Computed values

## gaseous Pd(allyl)⁻, singlet, rearranged, anion of: (allyl)palladium
ωB97X-D3(BJ) results
Hirshfeld charge on the Pd atom: -0.23 e

## gaseous PdI2⁻, doublet, anion of: palladium diiodide
ωB97X-D3(BJ) results
Hirshfeld charge on the Pd atom: 0.33 e
Hirshfeld charge on each I atom: -0.67 e
Hirshfeld spin population on the Pd atom: 0.90
Hirshfeld spin population on each I atom: 0.05